First-principles data

Calculations on trigonal C1 Ge1 Si2 [P3m1, #156] (+2.4% equibiaxial strain in (0001)) with GFN1-xTB (tight binding) yield a density of states within about 0.2 eV of the Fermi level of 0.058 states/eV per atom, an energy relative to the unstrained cell of 12.46 meV/atom and a mean in-plane stress, positive in tension of 4.858 GPa.
Calculations on trigonal Au2 In2 Sb1 [P-3m1, #164] (-4.5% [11-20] uniaxial strain) with r2SCAN+D4 yield a density of states within about 0.2 eV of the Fermi level of 0.372 states/eV per atom.
Calculations on PdNiTe4 [P2/m] with HSE06+D3(BJ) yield a density of states within about 0.2 eV of the Fermi level of 0.355 states/eV per atom, a shear modulus (Hill average) of 39.50 GPa, a Young's modulus (Hill average) of 101.4 GPa, a Poisson's ratio (Hill average) of 0.284, a longitudinal speed of sound in a polycrystal of 3.916 km/s and a transverse speed of sound in a polycrystal of 2.151 km/s.
Calculations on tetragonal Al1 C1 In1 Ti2 [P4/mmm, #123] (in the Sc<sub>2</sub>InAlC lattice) with DFT-LDA yield a density of states within about 0.2 eV of the Fermi level of 0.943 states/eV per atom.
Calculations on rhombohedral Ba1 Ga1 Sr1 Zn1 [R3m, #160] with DFT (PBEsol) yield a density of states within about 0.2 eV of the Fermi level of 1.086 states/eV per atom, a mean Fermi velocity of 2.252 10⁵ m/s, a Drude plasma energy (mean over directions) of 2.581 eV, a Drude plasma energy (in the basal plane) of 2.877 eV, a Drude plasma energy (along c) of 1.853 eV and a resistivity times mean free path, ρλ (mean over directions) of 20.83 10⁻¹⁶ Ω m².
With HSE06 hybrid DFT, we obtain for rhombohedral Cu1 Te1 Y2 [R3m, #160] (in the Y<sub>2</sub>PdTe lattice) a density of states within about 0.2 eV of the Fermi level of 0.656 states/eV per atom and a mean Fermi velocity of 3.315 10⁵ m/s.
Calculations on tetragonal Mn1 Sn1 Zn1 [P4/nmm, #129] with HISS (remark: not the ground state) yield a density of states within about 0.2 eV of the Fermi level of 0.272 states/eV per atom, a spin polarisation near the Fermi level of -8.38 % and a largest spin moment on one atom of 4.370 μB.
With DFT (PBEsol), we obtain for tetragonal Ag2 Ir5 [I4/mmm, #139] a density of states within about 0.2 eV of the Fermi level of 0.793 states/eV per atom, a shear modulus (Hill average) of 127.8 GPa, a Young's modulus (Hill average) of 329.2 GPa, an elastic constant C11 of 530.8 GPa, an elastic constant C12 of 130.7 GPa and an elastic constant C13 of 175.4 GPa.
With HSE06 hybrid DFT, we obtain for In2GaTe2Se [P-3m1] (-1.5% biaxial strain in the (11-20) plane) (remark: doubtful) a density of states within about 0.2 eV of the Fermi level of 0.401 states/eV per atom.
With r2SCAN+rVV10, we obtain for tetragonal La1 Si1 Zn3 [I4mm, #107] a density of states within about 0.2 eV of the Fermi level of 0.255 states/eV per atom.
With BEEF-vdW, we obtain for monoclinic C3 Nb1 Ti1 W1 [Cm, #8] a density of states within about 0.2 eV of the Fermi level of 0.641 states/eV per atom.
Calculations on hexagonal Pd1 Sb1 Sr1 [P-6m2, #187] (+1% [1-100] uniaxial strain) with DFT (PBEsol) yield a density of states within about 0.2 eV of the Fermi level of 0.511 states/eV per atom, a mean Fermi velocity of 5.836 10⁵ m/s, an energy relative to the unstrained cell of 0.755 meV/atom and a uniaxial stress, positive in tension of 0.932 GPa.
Calculations on hexagonal Nb1 Ni3 [P6<sub>3</sub>/mmc, #194] with OFR2 yield a density of states within about 0.2 eV of the Fermi level of 0.561 states/eV per atom.
With DFT-LDA, we obtain for trigonal C1 Si3 [P-3m1, #164] (+3% [11-20] uniaxial strain) a density of states within about 0.2 eV of the Fermi level of 0.197 states/eV per atom, an energy relative to the unstrained cell of 5.233 meV/atom and a uniaxial stress, positive in tension of 4.223 GPa.
Calculations on orthorhombic Al5 Rh3 [Cmm2, #35] with HSE06 hybrid DFT yield a density of states within about 0.2 eV of the Fermi level of 0.327 states/eV per atom.
With r2SCAN meta-GGA, we obtain for HfCo2Cu [P4/mmm] a density of states within about 0.2 eV of the Fermi level of 0.411 states/eV per atom, a mean Fermi velocity of 3.134 10⁵ m/s, a spin polarisation near the Fermi level of -85.97 % and a largest spin moment on one atom of 0.705 μB.
Calculations on hexagonal Ni2 Sn3 [P6<sub>3</sub>/mmc, #194] with rMS-RPBEl yield a density of states within about 0.2 eV of the Fermi level of 0.337 states/eV per atom.
Calculations on tetragonal Ag4 B1 Cu2 Sc2 [I4/mmm, #139] (in the Sc<sub>2</sub>Rh<sub>4</sub>Cu<sub>2</sub>B lattice) with r2SCAN+SOC yield a density of states within about 0.2 eV of the Fermi level of 0.628 states/eV per atom.
Calculations on tetragonal Co1 Nb4 [I4/m, #87] with DFT-LDA yield a density of states within about 0.2 eV of the Fermi level of 0.962 states/eV per atom.
With TM, we obtain for tetragonal Al1 Co2 La2 Si1 [P4mm, #99] a density of states within about 0.2 eV of the Fermi level of 0.563 states/eV per atom.
Calculations on tetragonal Ba1 Pd1 Si3 [I4mm, #107] with WC yield a density of states within about 0.2 eV of the Fermi level of 0.383 states/eV per atom.
With optB88-vdW, we obtain for Rb2NaCaF6 [Fm-3m] (at 12 GPa) (remark: doubtful: a missing or small moment may come from starting with too little spin, or none) a density of states within about 0.2 eV of the Fermi level of 1.753 states/eV per atom.
With mBEEF, we obtain for tetragonal Au5 La1 Zn1 [I-4m2, #119] a density of states within about 0.2 eV of the Fermi level of 0.394 states/eV per atom.
With DFT (PBEsol), we obtain for orthorhombic Nb1 W1 Zr1 [Imma, #74] a density of states within about 0.2 eV of the Fermi level of 0.777 states/eV per atom, a shear modulus (Hill average) of 55.84 GPa, a Young's modulus (Hill average) of 151.4 GPa, a Drude plasma energy (mean over directions) of 3.854 eV, a resistivity times mean free path, ρλ (mean over directions) of 13.73 10⁻¹⁶ Ω m² and a Poisson's ratio (Hill average) of 0.355.
Calculations on hexagonal Mo2 Ni1 Ru3 [P-6m2, #187] (shear strain of +4.5% between the [11-20] and [1-100] directions) with HSE06 hybrid DFT yield a density of states within about 0.2 eV of the Fermi level of 0.625 states/eV per atom, a spin polarisation near the Fermi level of -2.97 % and a largest spin moment on one atom of 0.979 μB.
With HSE06 hybrid DFT, we obtain for tetragonal Mg2 Pt1 [I4/mcm, #140] (in the Mg<sub>2</sub>Ni lattice) a density of states within about 0.2 eV of the Fermi level of 0.137 states/eV per atom.
With HSE06 hybrid DFT, we obtain for YScZn4 [C2/m] (on the lattice of YScAg4) a density of states within about 0.2 eV of the Fermi level of 0.611 states/eV per atom.
With r2SCAN meta-GGA, we obtain for tetragonal Fe2 Ta1 Zr1 [P4/mmm, #123] a density of states within about 0.2 eV of the Fermi level of 0.693 states/eV per atom, a mean Fermi velocity of 3.924 10⁵ m/s, a spin polarisation near the Fermi level of 20.36 % and a largest spin moment on one atom of 1.439 μB.
Calculations on orthorhombic B4 Co2 W1 [Immm, #71] with DFT (PBEsol) yield a density of states within about 0.2 eV of the Fermi level of 0.234 states/eV per atom, a shear modulus (Hill average) of 196.5 GPa, a Young's modulus (Hill average) of 493.2 GPa, a Poisson's ratio (Hill average) of 0.255, a longitudinal speed of sound in a polycrystal of 7.677 km/s and a transverse speed of sound in a polycrystal of 4.403 km/s.
Calculations on tetragonal B1 Ca1 Co2 P1 [I4mm, #107] with r2SCAN+rVV10 yield a density of states within about 0.2 eV of the Fermi level of 0.326 states/eV per atom.
With HSE06 hybrid DFT, we obtain for monoclinic C1 Ge3 Hf1 Si2 Sn1 [Cm, #8] a density of states within about 0.2 eV of the Fermi level of 0.073 states/eV per atom.
Calculations on delafossite PdCoO<sub>2</sub> (at p = 10 GPa) with TM yield a density of states within about 0.2 eV of the Fermi level of 0.120 states/eV per atom.